* 1L MoSSe (S side down) on a Ga(010) electrode: r²SCAN+rVV10 with HSE06 band edges (remark: this method failed a lab check: a barrier's change between two contacts, against spectra) barrier height Φ$_{Bn}$ 0.416 eV, barrier height Φ$_{Bp}$ 1.531 eV